| formula | symmetry | theory | remark | E_form [eV per atom] |
|---|---|---|---|---|
| BiSc2AlN4 | Pmmm | HSE | - | -0.89 |
| NbNi₂Ag | P4/mmm, no. 123 | LDA | doubtful: it includes the strain energy of another functional's geometry | 0.01 |
| GaAlNSb | R3m, no. 160 | rVV10 | doubtful: it includes the strain energy of another functional's geometry | -0.26 |
| Zr₂SnC MAX phase | - | optB86b-vdW | - | -0.89 |
| MgCu3B | Pm-3m | r²SCAN | - | 0.07 |
| BaCdF4 | Cmc21 | r2SCAN+D3(BJ)-ATM | doubtful: it includes the strain energy of another functional's geometry | -3.32 |
| Be4ZrTi | Immm | GGA-PBEsol | - | -0.13 |
| CuAl₄Si | R3̄m, no. 166 | PET-OMAD-S (machine-learned potential) | - | -0.05 |
| Zn₂GeSiAs₄ | I4̄, no. 82 | r2SCAN+D3(BJ) | - | -0.24 |
| InScO₃ | R32, no. 155 | LDA | doubtful: it includes the strain energy of another functional's geometry | -2.90 |
| Cu2ZnSiSe2Te2 | Fmm2 | PET-OMAD-S (machine-learned potential) | - | -0.24 |
| Mg₂La₂Ag₃AuAl₂ | C2, no. 5 | LDA | doubtful: it includes the strain energy of another functional's geometry | -0.39 |